| compound | space group | case | method | result |
|---|---|---|---|---|
| SnGe | P63mc | +1.6% uniaxial strain along [11-20], other dimensions held | DFT-PBE | energy relative to the unstrained structure 2.071 meV/atom; uniaxial stress (tension positive) 1.380 GPa |
| WS2 | P63/mmc, hexagonal | (0001) biaxial strain, ε = +3% | GFN1-xTB (tight binding) | energy relative to the unstrained structure 21.57 meV/atom; mean biaxial stress (tension positive) 6.445 GPa |
| ordered SnS0.6Se1.4 | P3m1, trigonal | (0001) biaxial strain, ε = -3% | rev-vdW-DF2 | energy relative to the unstrained structure 18.42 meV/atom; mean biaxial stress (tension positive) -4.049 GPa |
| Sr2ZrRuO6 | I4/m, tetragonal | (001) biaxial strain, ε_∥ = -4.5%, ε_⊥ = 0 | MACE-MPA-0 (machine-learned potential) | energy relative to the unstrained structure 61.79 meV/atom; mean biaxial stress (tension positive) -18.12 GPa |